Computed values

1. PbMn2Cl6 (P-31m), (10-11) surface, 12.4 Å film: HSE conduction band minimum below the vacuum level 3.3 eV
2. manganese selenide MnSe (P6_3mc), (10-10)-oriented surface, thickness t = 3.6 Å: SCAN+rVV10 (remark: not the ground state) conduction band minimum below the vacuum level 3.5 eV